Relaxed structures from a DFT study of EtOH adsorbed on zinc-blende ZnS(110), with one H2S for each top Zn, a third of them split into SH and H

They can include metastable forms and reference structures, such as a clean host or a free molecule. Learned potentials proposed many of the starting structures, and made any amorphous part.

A slab (C2H18OS36Zn30), relaxed in r2SCAN+rVV10 with the first 24 atoms held:
87
Lattice="11.3905 0 0 0 10.7391 0 0 0 31" pbc="T T F"
S 1.895 3.932 5.009
S 5.694 3.935 5.002
S 9.492 3.94 5
S 1.895 9.301 5.009
S 5.688 9.309 5
S 9.487 9.304 5.002
Zn 0.001 4.998 5.58
Zn 3.793 4.993 5.576
Zn 7.592 4.996 5.572
Zn 3.789 10.368 5.58
Zn 7.589 10.366 5.572
Zn 11.387 10.363 5.576
Zn 5.689 2.686 6.943
Zn 9.492 2.686 6.937
Zn 5.689 8.055 6.937
Zn 9.491 8.056 6.943
Zn 1.89 2.691 6.958
Zn 1.901 8.06 6.958
S 3.791 1.343 7.074
S 7.591 1.341 7.067
S 11.386 1.336 7.069
S -0.001 6.712 7.073
S 3.794 6.706 7.069
S 7.59 6.71 7.067
S 1.896 4.001 8.929
S 5.701 4.015 8.898
S 9.491 4.004 8.914
S 1.881 9.38 8.917
S 5.692 9.364 8.915
S 9.489 9.353 8.928
Zn 3.786 5.356 8.984
Zn 7.609 5.364 8.971
Zn 11.389 5.357 8.987
Zn 3.799 10.713 8.976
Zn 7.596 10.714 8.972
Zn 11.362 10.73 8.975
Zn 5.694 2.607 10.726
S 3.783 1.334 10.847
S 11.373 1.374 10.824
S 7.588 6.718 10.845
Zn 1.892 7.987 10.766
S 7.607 1.317 10.863
Zn 1.898 2.738 10.893
Zn 9.467 2.74 10.87
S 3.797 6.701 10.867
S 11.388 6.666 10.902
Zn 5.684 8.095 10.874
Zn 9.511 8.066 10.879
S 5.622 4.126 12.557
S 1.943 9.553 12.575
Zn 11.24 10.726 12.64
Zn 11.385 5.161 12.706
Zn 7.68 5.333 12.678
Zn 7.659 10.558 12.651
Zn 4.02 0.098 12.795
S 9.442 3.926 12.85
Zn 3.562 5.43 12.816
S 5.74 9.322 12.814
S 1.879 3.884 12.87
S 9.534 9.251 12.85
H 5.505 3.294 13.616
H 1.954 8.796 13.691
H 6.913 7.794 14.015
H 8.359 2.313 14.1
H 0.877 2.172 14.236
H 4.199 7.747 14.199
H 10.919 7.676 14.203
S 11.274 1.324 14.633
H 6.505 1.666 14.576
S 7.781 1.212 14.682
S 4.037 1.317 14.743
S 3.666 6.635 14.748
S 7.377 6.681 14.673
H 1.31 6.841 14.726
S 11.363 6.518 14.76
H 6.084 6.301 14.919
H 0.727 0.413 15.259
H 4.809 0.405 15.362
H 2.589 10.53 15.575
O 1.834 9.955 15.825
H 3.303 8.233 17.273
C 1.833 9.806 17.254
H 0.984 9.159 17.476
H 3.971 9.853 17.538
H 1.651 0.041 17.723
C 3.124 9.196 17.752
H 3.081 9.05 18.833

A slab (C2H18OS36Zn30), relaxed in r2SCAN+rVV10 with the first 24 atoms held:
87
Lattice="11.3905 0 0 0 10.7391 0 0 0 31" pbc="T T F"
S 1.895 3.932 5.009
S 5.694 3.935 5.002
S 9.492 3.94 5
S 1.895 9.301 5.009
S 5.688 9.309 5
S 9.487 9.304 5.002
Zn 0.001 4.998 5.58
Zn 3.793 4.993 5.576
Zn 7.592 4.996 5.572
Zn 3.789 10.368 5.58
Zn 7.589 10.366 5.572
Zn 11.387 10.363 5.576
Zn 5.689 2.686 6.943
Zn 9.492 2.686 6.937
Zn 5.689 8.055 6.937
Zn 9.491 8.056 6.943
Zn 1.89 2.691 6.958
Zn 1.901 8.06 6.958
S 3.791 1.343 7.074
S 7.591 1.341 7.067
S 11.386 1.336 7.069
S -0.001 6.712 7.073
S 3.794 6.706 7.069
S 7.59 6.71 7.067
S 1.897 4 8.929
S 5.701 4.016 8.899
S 9.491 4.003 8.913
S 1.881 9.381 8.915
S 5.691 9.364 8.914
S 9.489 9.355 8.928
Zn 3.786 5.355 8.985
Zn 7.609 5.364 8.971
Zn 11.389 5.356 8.985
Zn 3.799 10.714 8.976
Zn 7.595 10.714 8.972
Zn 11.362 10.732 8.976
Zn 5.693 2.611 10.73
S 3.785 1.335 10.848
S 11.374 1.374 10.828
S 7.59 6.719 10.844
Zn 1.892 7.985 10.762
S 7.605 1.317 10.864
Zn 1.899 2.738 10.895
Zn 9.467 2.738 10.869
S 3.797 6.699 10.87
S 11.387 6.666 10.898
Zn 5.685 8.092 10.87
Zn 9.512 8.068 10.879
S 5.617 4.132 12.562
S 1.944 9.552 12.567
Zn 11.246 10.725 12.647
Zn 11.382 5.159 12.696
Zn 7.679 5.333 12.676
Zn 7.662 10.557 12.65
Zn 4.025 0.093 12.791
S 9.44 3.925 12.847
Zn 3.555 5.439 12.828
S 5.745 9.319 12.81
S 1.878 3.886 12.872
S 9.537 9.252 12.853
H 5.51 3.299 13.62
H 1.953 8.796 13.685
H 6.909 7.795 14.011
H 8.347 2.313 14.103
H 0.874 2.181 14.246
H 10.907 7.671 14.211
H 4.198 7.758 14.184
S 11.269 1.332 14.637
H 6.496 1.654 14.577
S 7.775 1.209 14.684
S 4.032 1.304 14.742
S 11.355 6.506 14.75
S 7.384 6.687 14.67
H 1.299 6.84 14.725
S 3.654 6.661 14.752
H 6.096 6.301 14.928
H 0.709 0.443 15.3
H 4.798 0.397 15.378
H 2.586 10.483 15.492
O 1.833 9.934 15.797
H 0.349 8.283 17.22
C 2.035 9.616 17.184
H 2.791 8.827 17.257
H 11.36 9.945 17.701
H 2.405 10.502 17.711
C 0.72 9.154 17.762
H 0.844 8.878 18.809

A slab (C2H18OS36Zn30), relaxed in r2SCAN+rVV10 with the first 24 atoms held:
87
Lattice="11.3905 0 0 0 10.7391 0 0 0 31" pbc="T T F"
S 1.895 3.932 5.009
S 5.694 3.935 5.002
S 9.492 3.94 5
S 1.895 9.301 5.009
S 5.688 9.309 5
S 9.487 9.304 5.002
Zn 0.001 4.998 5.58
Zn 3.793 4.993 5.576
Zn 7.592 4.996 5.572
Zn 3.789 10.368 5.58
Zn 7.589 10.366 5.572
Zn 11.387 10.363 5.576
Zn 5.689 2.686 6.943
Zn 9.492 2.686 6.937
Zn 5.689 8.055 6.937
Zn 9.491 8.056 6.943
Zn 1.89 2.691 6.958
Zn 1.901 8.06 6.958
S 3.791 1.343 7.074
S 7.591 1.341 7.067
S 11.386 1.336 7.069
S -0.001 6.712 7.073
S 3.794 6.706 7.069
S 7.59 6.71 7.067
S 1.895 4.005 8.922
S 5.702 4.016 8.898
S 9.488 4.005 8.915
S 1.881 9.376 8.921
S 5.691 9.361 8.917
S 9.487 9.354 8.929
Zn 3.788 5.356 8.983
Zn 7.608 5.37 8.976
Zn 11.386 5.358 8.985
Zn 3.799 10.71 8.975
Zn 7.593 10.713 8.973
Zn 11.361 10.726 8.972
Zn 5.69 2.603 10.724
S 3.783 1.326 10.845
S 11.37 1.374 10.816
Zn 1.894 7.988 10.777
S 7.602 1.308 10.868
Zn 1.901 2.726 10.87
Zn 9.459 2.732 10.867
S 3.798 6.7 10.867
S 7.589 6.726 10.852
S 11.383 6.675 10.896
Zn 5.68 8.101 10.884
Zn 9.509 8.08 10.889
S 5.627 4.12 12.555
S 1.951 9.555 12.585
Zn 11.262 10.73 12.637
Zn 11.368 5.151 12.672
Zn 7.682 5.327 12.673
Zn 7.65 10.557 12.666
Zn 4.021 0.123 12.826
S 1.872 3.893 12.835
Zn 3.574 5.418 12.808
S 5.728 9.323 12.828
S 9.438 3.911 12.85
S 9.544 9.269 12.864
H 5.504 3.278 13.61
H 1.908 8.822 13.717
H 6.903 7.79 14.011
H 0.908 2.289 14.105
H 8.247 2.306 14.143
H 4.192 7.721 14.185
H 10.928 7.65 14.181
S 11.388 1.387 14.607
H 6.405 1.577 14.605
S 7.714 1.182 14.708
S 4.006 1.458 14.676
S 11.356 6.489 14.742
S 3.669 6.609 14.747
S 7.383 6.682 14.668
H 1.306 6.804 14.712
H 6.096 6.289 14.924
H 0.925 0.582 15.182
H 4.548 0.52 15.474
O 1.332 9.394 15.905
H 3.331 9.41 16.17
H 0.546 9.102 16.379
C 2.45 9.317 16.807
H 2.484 8.323 17.262
H 2.415 0.656 17.366
C 2.412 10.415 17.846
H 1.522 10.334 18.474
H 3.288 10.349 18.496

A slab (C2H18OS36Zn30), relaxed in r2SCAN+rVV10 with the first 24 atoms held:
87
Lattice="11.3905 0 0 0 10.7391 0 0 0 31" pbc="T T F"
S 1.895 3.932 5.009
S 5.694 3.935 5.002
S 9.492 3.94 5
S 1.895 9.301 5.009
S 5.688 9.309 5
S 9.487 9.304 5.002
Zn 0.001 4.998 5.58
Zn 3.793 4.993 5.576
Zn 7.592 4.996 5.572
Zn 3.789 10.368 5.58
Zn 7.589 10.366 5.572
Zn 11.387 10.363 5.576
Zn 5.689 2.686 6.943
Zn 9.492 2.686 6.937
Zn 5.689 8.055 6.937
Zn 9.491 8.056 6.943
Zn 1.89 2.691 6.958
Zn 1.901 8.06 6.958
S 3.791 1.343 7.074
S 7.591 1.341 7.067
S 11.386 1.336 7.069
S -0.001 6.712 7.073
S 3.794 6.706 7.069
S 7.59 6.71 7.067
S 1.896 4.001 8.929
S 5.701 4.016 8.898
S 9.49 4.004 8.913
S 1.881 9.38 8.916
S 5.691 9.364 8.915
S 9.489 9.354 8.929
Zn 3.786 5.354 8.984
Zn 7.609 5.365 8.972
Zn 11.388 5.356 8.986
Zn 3.799 10.714 8.977
Zn 7.596 10.714 8.972
Zn 11.362 10.731 8.975
Zn 5.694 2.609 10.728
S 3.785 1.336 10.848
S 11.373 1.377 10.824
S 7.588 6.717 10.846
Zn 1.891 7.98 10.761
S 7.607 1.318 10.864
Zn 1.9 2.74 10.895
Zn 9.466 2.742 10.871
S 3.797 6.696 10.87
S 11.386 6.663 10.901
Zn 5.684 8.092 10.872
Zn 9.511 8.066 10.88
S 5.622 4.127 12.562
S 1.942 9.552 12.558
Zn 7.657 10.557 12.648
Zn 11.246 10.72 12.632
Zn 11.385 5.162 12.707
Zn 7.682 5.333 12.679
Zn 4.018 0.094 12.793
Zn 3.56 5.431 12.824
S 5.74 9.32 12.811
S 1.879 3.883 12.875
S 9.444 3.925 12.852
S 9.534 9.253 12.851
H 5.512 3.295 13.62
H 1.944 8.823 13.693
H 6.916 7.795 14.012
H 8.33 2.313 14.108
H 10.937 7.685 14.207
H 4.193 7.753 14.182
H 0.894 2.155 14.261
S 11.269 1.322 14.634
H 6.482 1.643 14.584
S 7.764 1.205 14.685
S 7.382 6.684 14.672
H 1.324 6.841 14.723
S 4.016 1.294 14.75
S 11.375 6.523 14.758
S 3.668 6.647 14.751
H 6.089 6.304 14.921
H 0.678 0.419 15.297
H 4.775 0.378 15.382
H 2.564 10.436 15.544
O 1.83 9.829 15.77
C 2.033 9.348 17.107
H 2.986 8.809 17.152
H 1.238 8.621 17.278
H 2.77 0.462 17.935
H 1.021 0.241 18.09
C 1.984 10.467 18.125
H 2.125 10.071 19.133

A slab (C2H18OS36Zn30), relaxed in r2SCAN+rVV10 with the first 24 atoms held:
87
Lattice="11.3905 0 0 0 10.7391 0 0 0 31" pbc="T T F"
S 1.895 3.932 5.009
S 5.694 3.935 5.002
S 9.492 3.94 5
S 1.895 9.301 5.009
S 5.688 9.309 5
S 9.487 9.304 5.002
Zn 0.001 4.998 5.58
Zn 3.793 4.993 5.576
Zn 7.592 4.996 5.572
Zn 3.789 10.368 5.58
Zn 7.589 10.366 5.572
Zn 11.387 10.363 5.576
Zn 5.689 2.686 6.943
Zn 9.492 2.686 6.937
Zn 5.689 8.055 6.937
Zn 9.491 8.056 6.943
Zn 1.89 2.691 6.958
Zn 1.901 8.06 6.958
S 3.791 1.343 7.074
S 7.591 1.341 7.067
S 11.386 1.336 7.069
S -0.001 6.712 7.073
S 3.794 6.706 7.069
S 7.59 6.71 7.067
S 1.894 3.996 8.926
S 5.701 4.013 8.897
S 9.495 3.993 8.924
S 1.879 9.391 8.906
S 5.691 9.366 8.912
S 9.489 9.363 8.924
Zn 11.359 0.006 8.989
Zn 3.786 5.35 8.981
Zn 7.612 5.357 8.968
Zn 11.388 5.355 8.987
Zn 3.802 10.717 8.976
Zn 7.593 10.718 8.974
Zn 5.691 2.62 10.736
Zn 1.898 7.988 10.736
S 3.787 1.333 10.847
S 7.586 6.72 10.834
S 7.601 1.318 10.867
S 11.379 1.358 10.873
Zn 1.904 2.736 10.892
Zn 9.467 2.733 10.89
S -0.001 6.671 10.896
S 3.798 6.699 10.859
Zn 5.681 8.094 10.867
Zn 9.509 8.058 10.858
S 5.61 4.151 12.56
S 1.979 9.525 12.575
Zn 11.26 10.648 12.635
Zn 11.366 5.157 12.7
Zn 7.677 5.335 12.665
Zn 7.654 10.562 12.653
Zn 4.032 0.111 12.806
Zn 3.524 5.443 12.821
S 9.517 9.23 12.84
S 5.739 9.318 12.812
S 1.86 3.891 12.851
S 9.428 3.923 12.862
H 5.537 3.309 13.616
H 2.069 8.636 13.591
H 6.857 7.795 14.001
H 8.303 2.307 14.1
H 10.877 7.674 14.131
H 4.239 7.748 14.16
O 11.218 0.892 14.426
H 6.457 1.584 14.615
H 0.312 1.722 14.611
S 7.769 1.187 14.684
S 4.084 1.45 14.659
S 11.284 6.531 14.748
S 3.599 6.701 14.726
S 7.383 6.703 14.658
H 1.232 6.838 14.739
H 6.122 6.276 14.953
H 4.489 0.479 15.498
H 1.243 9.533 15.535
H 10.229 10.195 15.465
C 10.998 0.199 15.681
H 2.317 2.836 15.71
S 1.151 3.441 16.041
C 0.866 10.297 16.215
H 1.654 0.299 16.359
H 10.587 0.926 16.384
H 0.654 9.818 17.173
H 1.182 2.973 17.303
